Calculated properties

DFT (PBE) run on tetragonal BaCrF4 in I4/mcm finished: formation enthalpy = -3.08 eV atom⁻¹
r2SCAN meta-GGA run on orthorhombic HgPt3O6 in Cmmm finished: formation enthalpy = -0.63 eV atom⁻¹
r2SCAN meta-GGA run on KAgC2 in P4/mmm finished: formation enthalpy = 0.32 eV atom⁻¹
HSE06 hybrid DFT run on monoclinic KAgAu2Se2 in C2/m finished: formation enthalpy = -0.52 eV atom⁻¹
r2SCAN+rVV10 run on orthorhombic BaCdAl in Pnma finished: formation enthalpy = -0.29 eV atom⁻¹
r2SCAN meta-GGA run on monoclinic Sr2CePtO6 in C2/m finished: formation enthalpy = -2.61 eV atom⁻¹
r2SCAN meta-GGA run on IrVO4 in P2/c finished: formation enthalpy = -1.74 eV atom⁻¹
DFT (PBE) run on Ag4GeS4 in I-4 finished: formation enthalpy = -0.16 eV atom⁻¹ [measured: Ag4GeS4 (phase not stated): formation enthalpy -235 kJ/mol (298 K, EMF)]
r2SCAN meta-GGA run on Pd5CuBi4 in Pmm2, no spin finished: formation enthalpy = -0.18 eV atom⁻¹
r2SCAN+rVV10 run on hexagonal SrHSeI in P63mc finished: formation enthalpy = -1.30 eV atom⁻¹
DFT (PBE) run on hexagonal CeRh3B2 in P6/mmm finished: formation enthalpy = -0.69 eV atom⁻¹
r2SCAN meta-GGA run on monoclinic Ra2SrMoO6 in C2/m finished: formation enthalpy = -2.82 eV atom⁻¹
r2SCAN meta-GGA run on Np3Si4 in Cmmm finished: formation enthalpy = -0.51 eV atom⁻¹
r2SCAN+rVV10 run on tetragonal Cu2BeS2 in I-42d finished: formation enthalpy = -0.44 eV atom⁻¹
r2SCAN+rVV10 run on Tl2HfBr6 in Fm-3m finished: formation enthalpy = -1.35 eV atom⁻¹
r2SCAN meta-GGA run on ThSbN in I41/amd finished: formation enthalpy = -1.37 eV atom⁻¹